First-principles data

Formula  Symmetry  Method  Remark  Enthalpy of formation [eV atom⁻¹]
CCo₄NNi₄  P4/mmm  GGA-PBE  doubtful: it includes the strain energy of another functional's geometry  0.20
perovskite KMgF3  Pm-3m  r²SCAN  -  -3.61